Computed values

According to rev-vdW-DF2, Ru(acac)2 adsorbed on Ru/Si-terminated CsCl-type RuSi(110) (acac: acetylacetonate) (remark: this method missed its lab check) has a formation energy relative to Ru(s), CH$_{4}$(g), H$_{2}$O(g) and H$_{2}$(g) of 9.81 eV.
According to LC-ωPBE-D3(BJ)/SMD//B3LYP-D4 with no outer waters, the aqueous complexation reaction [Fe(H$_{2}$O)$_{6}$]³⁺ + C$_{3}$H$_{5}$O$_{3}$⁻ = [Fe(C$_{3}$H$_{5}$O$_{3}$)(H$_{2}$O)$_{4}$]²⁺ + 2 H$_{2}$O (ligand, in any protonation state: L-lactate) (remark: the same calculation in ωB97M-V/SMD missed its lab check; the method's mean absolute error on like measurements is 8.8 log units) has a log stability constant (log₁₀ K) at 25 °C of 16.1.
At the r2SCAN meta-GGA level, a Zn atom (with a share of the trapped electrons; neighbours O at 2.00, 2.01 and 2.04 Å; nearest metal Ga at 2.36 Å; 4.55 Å from the defect) at interstitial H (charge -1; as a hydroxyl; nearest metals Ga at 2.3 Å, Ga at 2.5 Å, Ga at 2.6 Å, Zn at 3.1 Å and Zn at 3.1 Å) in a-Ga-Zn-O (cation ratio Ga:Zn = 1:2) (remark: a learned potential made the glass; metals trap two of the electrons, and in HSE06 such forms are almost never as stable as charge +1) shows an increase in s-electron count within the atomic sphere relative to the same atom without the defect of 0.14.
According to r2SCAN meta-GGA, an O atom (bonded to 2 In and 1 Ga; 3.21 Å from the defect) at interstitial H (charge -1; as H on metal; nearest metals Ga at 1.6 Å, Ga at 2.0 Å, Ga at 2.8 Å, Zn at 3.3 Å and In at 3.4 Å) in low-density amorphous InGaZnO$_{4}$ (4.75 g/cm³) (remark: not checked against measurements; a learned potential made the glass; usually not the lowest form at this charge; without the cell's charged background, about 0.2 eV higher per unit of positive charge; with the core hole its sign may differ) has an initial-state chemical shift of the O 1s binding energy from its mean in the defect-free film of -0.34 eV and an initial-state O 1s core-level shift (CLS) from the same atom's binding energy in the pristine structure of -0.10 eV.
At the HSE06 on r²SCAN+rVV10 geometries level, an M-phase (P21/c) HfO$_{2}$ (001) film with 6 layers of metal ions and vacuum on both sides (after replacement of 1 O with 1 NH per 26 Å² on each of the two surfaces) (remark: not checked against measurements; sensitive to the arrangement of H; the k-mesh can miss a band edge) shows a mean IE of the two faces of 6.14 eV, an electron affinity averaged over both surfaces of 1.91 eV and a calculated energy band gap (counting any surface states) of 4.2 eV.
At the unimolecular rate theory on CCSD(T)//PBE0-D3(BJ) level, gaseous TaF3 (at 10 Pa with 100 Pa N$_{2}$ as the bath gas) (remark: the same calculation in ωB97M-V missed its lab check on main-group rates; the fastest channel needs a change of spin, so may be far slower; a ground state's spin is unsure) shows a log10 of an upper bound on the summed rates of all one-step unimolecular decomposition channels in s⁻¹ at 100 °C of -73.6, a log10 of an upper bound on the summed rates of all one-step unimolecular decomposition channels in s⁻¹ at 200 °C of -55.2, a log10 of an upper bound on the summed rates of all one-step unimolecular decomposition channels in s⁻¹ at 300 °C of -43.3 and a log10 of an upper bound on the summed rates of all one-step unimolecular decomposition channels in s⁻¹ at 400 °C of -35.0.
At the HSE06-D3(BJ)//r²SCAN+rVV10 level, the etch step (*O)2(*S)SiF + CH3F(g) → (*O)2SiF2 + *S(CH3) (CH3F breaking the Si-S back bond; S in place of one of the site's O neighbours) on single-silanol-terminated (101) surface of α-cristobalite SiO$_{2}$ with a hydroxyl density of 4.9 nm⁻² (1.63 nm² surface cell) (remark: not checked against measurements) shows an energy of adsorption before reaction (negative = favourable) of -0.37 eV and a net energy change from non-interacting reactants to product at the preferred site among those tested of -0.54 eV.
At the PBE0-D3(BJ) level, gaseous GeCpMe3 shows a magnitude of the dipole moment of 1.36 D, an E$_{HOMO}$ of -6.15 eV, a calculated HOMO–LUMO gap of 5.80 eV, a ZPVE of 507.4 kJ mol⁻¹, a S°_298 of 452 J/(mol K) and a harmonic ν̃ of the most intense IR band of 836 cm^-1.
At the a collision-limit estimate on PBE0-D3(BJ) level, the gas-phase reaction BHF2 → BF2 + H (remark: not checked against measurements) shows a maximum possible log10 k∞ at 200 °C, k∞ in s⁻¹ of -31.3, a maximum possible log10 k∞ at 300 °C, k∞ in s⁻¹ of -22.9 and a maximum possible log10 k∞ at 400 °C, k∞ in s⁻¹ of -17.0.
According to HSE06 + Boltzmann transport with a constant relaxation time, SrPdGe3 (space group I4mm) (r2SCAN structure) (remark: the same calculation in r2SCAN missed its lab check on Hall coefficients for a constant mean free path; a component's sign depends on the scattering that is assumed) has an ordinary Hall effect (OHE) coefficient in a weak a-axis magnetic field at 295 K (negative for electrons) of 1.83 ×10⁻¹⁰ m³/C, an ordinary Hall resistivity per unit field ρ$_{H}$/B at 295 K for weak B along c (negative for electron-like conduction) of 3.45 ×10⁻¹⁰ m³/C and an orientationally averaged weak-field ordinary Hall coefficient at 295 K of 2.37 ×10⁻¹⁰ m³/C.
At the ωB97M-V//PBE0-D3(BJ) level, the gas-phase reaction AsH2(tBu) + NH3 → AsH2(NH2) + isobutane (remark: not checked against measurements) shows a molar enthalpy of reaction, Δ_rH_m, at 298 K of 14.3 kJ mol⁻¹, a reaction Gibbs free energy at 298 K and 1 bar of 9 kJ mol⁻¹, a reaction Gibbs free energy at 500 K and 1 bar of 5 kJ mol⁻¹ and a reaction Gibbs free energy at 700 K and 1 bar of 3 kJ mol⁻¹.
At the rev-vdW-DF2 level, one substitutional nitrogen atom on the titanium sublattice 0.6 Å beneath the Si/Ti-terminated (131) facet of TiSi$_{2}$ in the C54 structure (cell edges a₀ < b₀ < c₀, N sits off the site in the optimized structure) (remark: this method missed its lab check on pure metals; metastable, as the impurity lies lower away from the site) shows an energy change on replacing one titanium atom with nitrogen drawn from gaseous NH$_{3}$ less 3/2 H$_{2}$, the removed atom going to solid titanium of 2.61 eV and a ΔE$_{seg}$ (this site minus the equivalent site at 4.6 Å depth) of -1.61 eV.
According to r²SCAN molecular dynamics, the Mg primary knock-on atom (PKA) in magnesium oxide (MgO) (space group Fm-3m) (PKA bonded to 6 O, 184-atom supercell, T = 0 K, recoil about 3° off [100] and 3° from the direction to a bonded neighbor, impact parameter 0.1 Å with the O atom 2.1 Å ahead, single trajectory at a PKA energy of 117 eV) has a recoil atom displacement after 3.33 fs of 0.99 Å, a recoil atom displacement after 4.49 fs of 1.28 Å, a recoil atom displacement after 6.68 fs of 1.59 Å, a recoil atom displacement after 10.02 fs of 1.79 Å, a recoil atom displacement after 15.38 fs of 2.02 Å and a recoil atom displacement after 22.8 fs of 2.25 Å.
At the r²SCAN+rVV10 level, one Kr atom in amorphous SiOCN with 11% H (modelled as Si40O40N18C10H14) (at one cell's lowest site, centred 2.8 Å from the nearest atom of the undisturbed glass, closest contact Kr to H 2.80 Å, at rest) (remark: the glass is a bond-switching model) shows a net Bader charge of the krypton atom of 0.01 e, a max. glass-atom displacement of 0.06 Å and a host strain energy of 0.00 eV.
At the CCSD(T)//PBE0-D3(BJ) level, the gas-phase reaction Rh(EtCp)(CO)2 + H2 → RhH(CO)2 + EtCpH (remark: not checked against measurements; the saddle lies below the separated products; oxidative addition wasn't searched) shows a one-step enthalpic barrier at 298 K, measured from the isolated reactants of 163.1 kJ mol⁻¹.
According to ωB97X-D3(BJ), the transition state of the gas-phase oxidative addition Rh(C2H4)Cp + H2O → RhH(C2H4)Cp(OH) (singlet path) has a bond-breaking O···H distance of 1.48 Å, an O-H Mayer bond order (breaking bond) of 0.30, a r(Rh–O) for the bond being formed of 2.08 Å, a Mayer bond order (MBO) of the Rh–O bond being formed of 0.55, a r(Rh–H) for the bond being formed of 1.56 Å and a Mayer bond order (MBO) of the Rh–H bond being formed of 0.63.
According to optB88-vdW//rev-vdW-DF2, the elementary step Al(CH$_{3}$)Cl$_{2}$* + * → Al(CH$_{3}$)Cl* + Cl* on Ru(0001) (remark: this method puts whole depositions too far uphill; a bond is so stretched that an adsorbate may be little more than its pieces) has a reaction energy E$_{rxn}$, non-interacting separate adsorbates of -0.15 eV.
At the PBEsol (partly with r²SCAN force constants) + T-matrix and Boltzmann transport level, a $\mathrm{Be_{Zn}}$ center in zinc oxide (ZnO) (neutral defects, 1 × 10²⁰ cm⁻³, directionally averaged) (remark: the same calculation in r2SCAN missed its lab check) shows a LTC at 300 K with the defect modelled solely by its mass difference ΔM of 41.1 W/m·K and a lattice thermal conductivity at 300 K with defect scattering from force-constant changes only of 40.3 W/m·K.
According to r²SCAN on r²SCAN+rVV10 geometries, an O atom (bonded to C, and to Al of the surface; one of 3 alike) of intact adsorbed W(CO)6 on bare (0001) surface of α-Al$_{2}$O$_{3}$ (0.73 nm⁻² coverage) has a ground-state partial charge on O from Bader analysis of -1.21 e.
At the ωB97M-V//ωB97X-D3(BJ) level, gaseous ScEtCl2 (name: dichloro(ethyl)scandium) (remark: not checked against measurements) shows a vertical IE of 9.40 eV, an IE_ad of 8.50 eV, a VEA of 0.68 eV, an EA_ad (rearranged anion structure) of 1.21 eV and a vertical photodetachment energy of the anion in its rearranged form of 1.60 eV.
According to r²SCAN+rVV10, SiH3(NEt2) adsorbed on bare TiN(100) (coverage 0.86 per nm², intact) has a deformation energy of the substrate of 0.41 eV, a molecular deformation energy on adsorption of 2.48 eV, an E$_{int}$ between the deformed adsorbate and surface of -4.79 eV and a nonlocal dispersion component of E$_{ads}$ of -0.63 eV.
According to r²SCAN+rVV10, Dy-doped, O-deficient anatase TiO$_{2}$ (2 Dy_Ti + 1 V_O in 12 f.u.) (lowest in energy of the arrangements tried, cell shape and volume relaxed, space group P1) (remark: not checked against measurements; the anatase cell is partly reconstructed) has an average bond length at the Ti sites of 1.914 Å, an effective coordination number (ECN) of titanium of 5.1, an average bond length at the Dy sites of 2.295 Å and an effective coordination number (ECN) of dysprosium of 6.8.
At the r²SCAN+rVV10//rev-vdW-DF2 level, Cl atom transfer from adsorbed SiCl$_{3}$F to the Si-terminated TaSi$_{2}$(10-12) surface, leaving SiCl$_{2}$F* (remark: not checked against measurements) shows a reaction energy E$_{rxn}$, non-interacting separate adsorbates of -0.98 eV.
According to rev-vdW-DF2, TiBr$_{2}$ surface species on an Al$_{3}$Ti(110) slab with aluminum termination (remark: this method missed its lab check) has an energy of formation from Ti(s), HBr(g) and H$_{2}$(g) of -3.73 eV.